DFT results

| Crystal | Symmetry | System | Functional | Remark | Result |
|---|---|---|---|---|---|
| TiTa2Al9 | Fmmm | - | PBEsol | - | atomic volume 15.6 Å3/atom |
| bcc Ta | - | neutral O interstitial defect, supercell of 32 atoms | vdW-DF-cx | - | D(E) averaged from about 0.4 eV below to about 0.4 eV above E_F 1.133 states/eV per atom |
| Pt4PdNiGe3 | Pm, No. 6 | - | AM05 | doubtful: it includes the strain energy of another functional's geometry | E_form -0.38 eV/atom |
| ordered Zr0.75Ti0.25N | Pmmm, No. 47 | neutral Ti vacancy, supercell of 32 atoms | PBE | - | mean outward displacement of first-shell atoms from the defect site 0.103 Å; displacement d_max of the most displaced host atom 0.135 Å |
| PbSnGeSi3N8 | Pm, No. 6 | - | PBE | - | ΔH_mix relative to Sn2GeSi3N8 (Pm) and Pb2GeSi3N8 (Pm) 6.284 meV per atom |
| Mg2B2O5 | P-1, No. 2 | Ga at the Mg position (site 2 of 2), 12.5% Ga doping | r2SCAN | - | total magnetic moment per cell 1 μ_B; largest local spin magnetic moment μ_spin 0.470 μ_B |
| MoWSe3Te | Pmn2_1, No. 31 | two-dimensional (2D) nanosheet, 2-layer stack | PET-OMAD-S+D3(BJ) (machine-learned potential) | - | cleavage energy E_cl 0.94 J/m^2 |
| SnGe3Si2N8 | Pm, No. 6 | C at the N position (site 1 of 8), 12.5% C doping | RPBE | - | calculated largest spacing between adjacent energy levels near the Fermi level 1.092 eV; calculated HOMO-LUMO energy gap ΔE_HL 0.000 eV |